DD-PBE0 on HSE06 geometries run on monoclinic ZrO2 [P21/c], La on Zr's site, charge 0, spin 1/2, about C1 symmetry, nucleus: Zr with 7 O at 2.06 to 2.26 Å, 6.83 Å from the atom with the most spin (remark: a lower, rearranged state exists; the isotropic part lacks core polarization) finished: axial hyperfine parameter b of ⁹¹Zr (defined by A∥ = a + 2b) = -0.32 MHz